Computed values

In2AgSb (indium silver antimonide) (Amm2), on the lattice of In2AuSb by GGA-PBEsol → avg. Fermi velocity v_F 8.490 10⁵ m/s